When YHfCoGe2 (I-4m2) is calculated with r2SCAN, the DOS near E_F (about ±0.2 eV) is 0.555 states/eV per atom, the spin polarization P close to the Fermi level is 12.99 % and the max. atomic spin moment m_s is 1.367 μB. We ran HSE06 on V2Mn3CoSi2 (R3m) (remark: doubtful) and found that its theoretical minimum direct energy gap is 1.017 eV. When SnPt2Se6 (C2/m) is calculated with HSEsol, the theoretical band gap E_g is 0.90 eV. When HfFeBC (P4/nmm) is calculated with LDA (remark: not the ground state), the net magnetization is 0.29 μB/atom. We ran r2SCAN+rVV10 on Ti5Cu4Al (P4/mmm) and found that its cell volume per atom is 14.4 Å^3/atom. We ran LDA on KTlBiH (P3m1) and found that its Hill-averaged shear modulus G_H is 12.79 GPa, its E_Hill is 32.12 GPa, its single-crystal elastic constant C11 is 61.56 GPa, its single-crystal elastic constant C12 is 22.83 GPa and its single-crystal elastic constant C13 is 12.96 GPa. When Mn2Rh3Ge (P-3m1) is calculated with r2SCAN, the ΔE_f is -0.58 eV/atom. We ran WC on LaPtAl2 (P21/m) (on the lattice of LaPtSn2) and found that its theoretical band gap E_g is 0.00 eV.